Simulation summary

Al<sub>3</sub>AsSb<sub>2</sub> [P3m1, no. 156] | LAK | theoretical minimum direct band gap 1.076 eV